Simulation summary

KNp₆O₁₈ (space group P1), Mössbauer hyperfine parameters of 237Np
functional: DFT (r2SCAN)
average isomer shift relative to NpAl₂: -52 mm/s

Cs₃CaNp₂O₉ (space group P3m1), Mössbauer hyperfine parameters of 237Np
functional: DFT (r2SCAN)
average isomer shift relative to NpAl₂: -67 mm/s